- m-ZrO₂, point defect Zn_{Zr}, total magnetic moment 0 μB for q = 0 and 1 μB for q = -1: HISS (remark: one charge is never the lowest (negative U)) configuration coordinate displacement ΔQ for the 0/-1 transition 4.49 amu^½ Å, max. atomic displacement, 0/-1 0.77 Å
- interstitial O near the interface of amorphous Al2O3 on amorphous In3GaZn2O8, 7.3 Å into the amorphous In3GaZn2O8 from interface 2, bonded to 1 In + 1 O + 1 Zn at charge +2, bonded to 2 In + 2 Zn at charge -2: HSE06 (remark: one site in one model; a metastable level; the glass itself may hold the carrier; this method missed its lab check; includes rebonding) configuration coordinate displacement ΔQ for the 0/-1 transition 15.0 amu^½ Å
- tetragonal SrTiO₃ [I4/mcm, tetragonal], point defect Au_{Ti}, total magnetic moment 0 μB for q = +1 and 1 μB for q = 0: DD-r2SCAN (remark: one charge is never the lowest (negative U); depends on the cell's size; may include a distortion of the host itself) configuration coordinate displacement ΔQ for the +1/0 transition 2.93 amu^½ Å, max. atomic displacement, +1/0 0.24 Å
- HfZrO₄ [Pc, monoclinic], Y_{Zr}-Hᵢ complex, total magnetic moment 1 μB for q = -1 and 0 μB for q = -2, metastable configuration at q = -2: r2SCAN (remark: one charge is never the lowest (negative U)) configuration coordinate displacement ΔQ for the -1/-2 transition 6.22 amu^½ Å, max. atomic displacement, -1/-2 0.70 Å
- 4H-SiC [P63mc], Si on C's site next to a vacancy of C, on the hexagonal site of C and the quasi-cubic site of C, net spin 0 μB at charge 0 and 1 μB at charge -1: DD-r2SCAN configuration coordinate displacement ΔQ for the 0/-1 transition 1.61 amu^½ Å, max. atomic displacement, 0/-1 0.13 Å
- diamond cubic Si [Fd-3m], Bi on Si's site next to interstitial Si, net spin 1 μB at charge +2 and 0 μB at charge +1, in a metastable form at charge +2: r2SCAN (remark: one charge is never the lowest (negative U); the pair isn't bound at some charges) configuration coordinate displacement ΔQ for the +2/+1 transition 8.00 amu^½ Å, max. atomic displacement, +2/+1 1.18 Å
- GaAs, point defect Au_{Ga}, total magnetic moment 3 μB for q = +1 and 2 μB for q = 0: r2SCAN (remark: the spin is unsure; one charge would lose its carrier to a band) configuration coordinate displacement ΔQ for the +1/0 transition 2.75 amu^½ Å, max. atomic displacement, +1/0 0.11 Å
- beta-Si₃N₄, C_{N}-Hᵢ complex, 3-fold Si-coordinated N site, mean distance 1.74 Å, total magnetic moment 1 μB for q = -1 and 0 μB for q = -2, metastable configuration for q = -2: HSE06 (remark: one charge is never the lowest (negative U); the pair isn't bound at some charges) configuration coordinate displacement ΔQ for the -1/-2 transition 2.55 amu^½ Å, max. atomic displacement, -1/-2 0.27 Å
- wurtzite AlN [P63mc], Ir on Al's site, net spin 1 μB at charge +1 and 2 μB at charge 0: HSE06 configuration coordinate displacement ΔQ for the +1/0 transition 1.41 amu^½ Å, max. atomic displacement, +1/0 0.12 Å
- ZnSe, point defect V_{Se}, total magnetic moment 1 μB for q = +1 and 0 μB for q = 0: DD-r2SCAN (remark: one charge is never the lowest (negative U)) configuration coordinate displacement ΔQ for the +1/0 transition 12.81 amu^½ Å, max. atomic displacement, +1/0 0.95 Å
- alpha-Al2O3 [R-3c], interstitial W, net spin 0 μB at charge +4 and 1 μB at charge +3: HISS (remark: the same atoms are lower as another defect; one charge is never the lowest (negative U); the spin is unsure; a lower electronic state was found; it has rearranged away from the named sites) configuration coordinate displacement ΔQ for the +4/+3 transition 2.35 amu^½ Å, max. atomic displacement, +4/+3 0.17 Å
- oxygen interstitial close to the amorphous Al₂O₃/amorphous InGaZn₄O₇ interface, amorphous Al₂O₃ layer, 0.3 Å away from interface 2, bonded to 3 aluminum atom(s) when the charge is 0 and 3 when it is -2: HSE06 (remark: one site in one model; a metastable level; the defect moves or rebonds away from this site; not converged with the cell's size; this method missed its lab check; includes rebonding) configuration coordinate displacement ΔQ for the 0/-1 transition 12.6 amu^½ Å
- interstitial Si near the interface of HfO2/SiO2 on Si(001), 2.2 Å into the amorphous SiO2 from interface 2, the first interface of SiO2 with HfO2, bonded to 4 O at charge +2, bonded to 2 O at charge 0: HSE06 (remark: one site in one model; one charge is only metastable; includes a wider rearrangement of the stack; the defect moves or rebonds away from this site; not converged with the cell's size; its depth differs with its charge; this method missed its lab check; includes rebonding) configuration coordinate displacement ΔQ for the +2/+1 transition 36.1 amu^½ Å
- GaN, S_{N}-Hᵢ complex, total magnetic moment 0 μB for q = +2 and 1 μB for q = +1: r2SCAN (remark: one charge is never the lowest (negative U); the pair isn't bound at some charges) configuration coordinate displacement ΔQ for the +2/+1 transition 2.48 amu^½ Å, max. atomic displacement, +2/+1 0.28 Å
- Ge monovacancy near the interface between GeO₂ and Ge(001), site in the amorphous GeO₂ film, 0.1 Å off interface 2, bonds to 1 germanium and 3 oxygen: HSE06 (remark: one site in one model; one charge is only metastable; includes a wider rearrangement of the stack; not converged with the cell's size; this method missed its lab check; includes rebonding) configuration coordinate displacement ΔQ for the +2/0 transition 24.6 amu^½ Å
- MgO, point defect Fe_{Mg}, total magnetic moment 5 μB for q = +1 and 4 μB for q = 0: HSE06 configuration coordinate displacement ΔQ for the +1/0 transition 1.11 amu^½ Å, max. atomic displacement, +1/0 0.11 Å
- monoclinic HfO₂, V_{O}-Hᵢ complex, 3-coordinate O site, mean O–Hf bond length 2.08 Å, spin-only moments 0 μB (charge +3) and 1 μB (charge +2): DD-r2SCAN (remark: one charge is never the lowest (negative U); the pair isn't bound at some charges) configuration coordinate displacement ΔQ for the +3/+2 transition 3.67 amu^½ Å, max. atomic displacement, +3/+2 0.23 Å
- C [Fd3̄m, cubic], point defect Cl_{C}, total magnetic moment 2 μB for q = +1 and 3 μB for q = 0: HSE06 (remark: the spin is unsure) configuration coordinate displacement ΔQ for the +1/0 transition 1.33 amu^½ Å, max. atomic displacement, +1/0 0.14 Å
- In_As close to the HfO₂–InAs(001) interface, InAs In-terminated, distance into InAs from interface 1 of 8.2 Å, interface 1 being the upper (001) face of InAs with cation termination, against HfO₂, neighbours 4 In: HSE06 (remark: one site in one model; one charge is only metastable; includes a wider rearrangement of the stack; not converged with the cell's size; its depth differs with its charge; this method missed its lab check; includes rebonding) configuration coordinate displacement ΔQ for the +4/+2 transition 21.9 amu^½ Å
- β-Ga₂O₃ [C2/m, monoclinic], point defect Se_{O}, 4-coordinate O site, mean O–Ga bond length 2.01 Å, spin-only moments 1 μB (charge +5) and 0 μB (charge +4): r2SCAN (remark: it has rearranged away from the named sites; one charge is never the lowest (negative U); an unsure charge correction; one charge would lose its carrier to a band) configuration coordinate displacement ΔQ for the +5/+4 transition 3.00 amu^½ Å, max. atomic displacement, +5/+4 0.19 Å
- ZnO, Ag_{Zn}-V_{O} complex, total magnetic moment 0 μB for q = +1 and 1 μB for q = 0: DD-r2SCAN (remark: one charge is never the lowest (negative U)) configuration coordinate displacement ΔQ for the +1/0 transition 7.19 amu^½ Å, max. atomic displacement, +1/0 0.43 Å
- Si2N2O [Cmc21], Co on Si's site, net spin 5 μB at charge 0 and 4 μB at charge -1: HISS configuration coordinate displacement ΔQ for the 0/-1 transition 1.28 amu^½ Å, max. atomic displacement, 0/-1 0.12 Å
- c-In₂O₃, F_{O}-V_{In} complex, 6-coordinate In site, mean In–O bond length 2.19 Å, spin-only moments 1 μB (charge -1) and 0 μB (charge -2): HISS (remark: one charge is never the lowest (negative U)) configuration coordinate displacement ΔQ for the -1/-2 transition 3.43 amu^½ Å, max. atomic displacement, -1/-2 0.18 Å
- nitrogen interstitial close to the amorphous Al₂O₃/amorphous InGaZnO₄ interface, 1.1 Å into the amorphous InGaZnO4 from interface 1, bonded to 1 Ga + 2 O at charge +3, bonded to 1 Al + 1 Ga + 1 O + 1 Zn at charge -1: HSE06 (remark: one site in one model; the glass itself may hold the carrier; a lower electronic state wasn't relaxed; not converged with the cell's size; this method missed its lab check; includes rebonding) configuration coordinate displacement ΔQ for the +3/+1 transition 20.2 amu^½ Å
- interstitial H defect in the near-interface region of an amorphous HfO₂/monolayer WSe₂ stack, 0.3 Å on the monolayer WSe₂ side of interface 1, bonded to 1 oxygen at charge +1 but to 1 hafnium at charge -1: HSE06+D3(BJ) (remark: one site in one model; this method missed its lab check; includes rebonding) configuration coordinate displacement ΔQ for the +1/-1 transition 10.0 amu^½ Å
- α-quartz SiO₂, P_{Si}-Hᵢ complex, total magnetic moment 0 μB for q = +2 and 1 μB for q = +1: HSE06 (remark: it has rearranged away from the named sites; one charge is never the lowest (negative U); the pair isn't bound at some charges) configuration coordinate displacement ΔQ for the +2/+1 transition 7.25 amu^½ Å, max. atomic displacement, +2/+1 1.05 Å
- wurtzite BeO [P6₃mc, hexagonal], point defect B_{Be}, total magnetic moment 1 μB for q = -2 and 0 μB for q = -3, metastable configuration at q = -3: r2SCAN (remark: it has rearranged away from the named sites; one charge is never the lowest (negative U)) configuration coordinate displacement ΔQ for the -2/-3 transition 2.24 amu^½ Å, max. atomic displacement, -2/-3 0.28 Å
- Hf-site Ga near the a-HfO₂/a-In₃GaZn₂O₈ interface, 2.0 Å from interface 2 in a-HfO₂, coordinated by 7 O: HSE06 (remark: one site in one model; involves a charge at which the stack's own anions bond to each other; this method missed its lab check; includes rebonding) configuration coordinate displacement ΔQ for the +1/-1 transition 15.1 amu^½ Å
- Hf-site Zn near the a-HfO₂/a-InGa₃Zn₂O₈ interface, 1.3 Å from interface 2 in a-HfO₂, coordinated by 6 O: HSE06 (remark: one site in one model; involves a charge at which the stack's own anions bond to each other; not converged with the cell's size; this method missed its lab check; includes rebonding) configuration coordinate displacement ΔQ for the +2/-2 transition 15.9 amu^½ Å
- oxygen interstitial close to the amorphous HfO₂/amorphous InGaZn₄O₇ interface, on the a-InGaZn₄O₇ side, 0.5 Å from interface 1, bonds: 2 O at charge +2, 2 Hf and 1 Zn at charge -2: HSE06 (remark: one site in one model; the defect moves or rebonds away from this site; its depth differs with its charge; this method missed its lab check; includes rebonding) configuration coordinate displacement ΔQ for the +2/0 transition 22.0 amu^½ Å
- cubic Y2O3 [Ia-3], Si on Y's site, on the Y site with 6 O neighbours at a mean 2.28 Å, net spin 0 μB at charge -1 and 1 μB at charge -2, in a metastable form at charge -1: HSE06 (remark: it has rearranged away from the named sites) configuration coordinate displacement ΔQ for the -1/-2 transition 2.47 amu^½ Å, max. atomic displacement, -1/-2 0.15 Å